Simulation summary

Al substituting for Cu at the coincidence interface of Al-terminated θ-CuAl2(001) with N-terminated WC-type TaN(0001), one antisite atom per 1.08 nm², matched at 3:15 surface cells, rotated by 15°, TaN strained by 0.1% and -3.7%
functional: r²SCAN
remark: not checked against measurements; an idealized interface, with no sites tried inside the TaN; the conductor would break within itself first; the fracture surfaces are metastable
fracture-surface segregation energy of an antisite atom in CuAl<sub>2</sub>, from a bulk substitutional site to the CuAl<sub>2</sub> fracture surface, negative if bound: -0.79 eV